Calculated properties

Formula; System; Theory; Remark; Stable charge state at the a-InGa3Zn2O8 VBM [e]; q at E_F = E_CBM of amorphous InGa3Zn2O8 [e]
oxygen interstitial near the heterointerface of an amorphous Al2O3 film on amorphous InGa3Zn2O8; 0.2 Å into the amorphous InGa3Zn2O8 from interface 1, bonded to 1 O at charge +2, bonded to 2 Ga + 2 Zn at charge -2; TASK; "one site in one model; shallow levels aren't counted; includes a wider rearrangement of the stack; its depth differs with its charge"; 2; -2